- Nb–Ti–W–Si–O glass (18.1 at.% Nb, 5.8 at.% Ti, 3.2 at.% W, 2 at.% Si and 70.8 at.% O): r2SCAN+rVV10 (remark: a learned potential made the glass) average cation coordination number 5.41, mean bond length 1.919 angstrom, energy of formation ΔEf -2.83 eV atom⁻¹